{"formula": "TaWC", "sg": "P3m1, #156", "xc": "DFT (r2SCAN)", "calculated band gap [eV]": 0.00}
{"formula": "L12 TiAl3", "sg": "Pm-3m", "xc": "DFT (r2SCAN)", "net magnetic moment [μB/atom]": 0.00}
{"formula": "Li3Ge4Br11", "sg": "P-1, #2", "xc": "r²SCAN+rVV10", "formation energy [eV/atom]": -0.93}
{"formula": "KLaO2", "sg": "R-3m, #166", "xc": "DFT (r2SCAN)", "highest vibration at Γ, without the longitudinal shift [cm⁻¹]": 419, "strongest Raman line between 120 and 400 cm⁻¹ [cm⁻¹]": 280, "scattering efficiency of the strongest Raman line between 120 and 400 cm⁻¹ [10⁻⁹ per cm and steradian]": 251.0, "scattering efficiency of all the Raman lines between 120 and 400 cm⁻¹, longitudinal ones aside [10⁻⁹ per cm and steradian]": 251.0, "share of the strongest Raman line between 120 and 400 cm⁻¹ in the spectrum's area [%]": 96}
{"formula": "Pd4Ag2P", "sg": "P4/mmm, #123", "xc": "DFT-PBEsol", "net magnetic moment [μB/atom]": 0.00}
{"formula": "CsKAu2", "sg": "Fm-3m", "xc": "DFT (r2SCAN)", "volume [Å³/atom]": 35.1}
{"formula": "Zn2TiSiN4", "sg": "I-4, #82", "case": "temperature: 300, mass of: Si, mass: 72.6", "xc": "Boltzmann equation in PET-MAD, on a structure that the potential relaxed and DFT didn't, with Si's mass set to 72.6", "mean lattice thermal conductivity at 300 K by the Boltzmann equation in a learned potential, with one element's mass changed [W/(m K)]": 38.17, "lattice thermal conductivity in its best direction at 300 K by the Boltzmann equation in a learned potential, with one element's mass changed [W/(m K)]": 38.66, "lattice thermal conductivity in its worst direction at 300 K by the Boltzmann equation in a learned potential, with one element's mass changed [W/(m K)]": 37.93, "ratio of the best direction's lattice thermal conductivity to the worst's at 300 K by the Boltzmann equation in a learned potential, with one element's mass changed": 1.02, "mean lattice thermal conductivity with one isotope of each element at 300 K by the Boltzmann equation in a learned potential, with one element's mass changed [W/(m K)]": 40.23, "mean width of the phonons, as a share of their frequency, at 300 K by the Boltzmann equation in a learned potential, with one element's mass changed [%]": 0.8}
{"formula": "defect chalcopyrite CdGa2Se4", "sg": "I-4", "xc": "DFT (r2SCAN)", "net magnetic moment [μB/atom]": 0.00}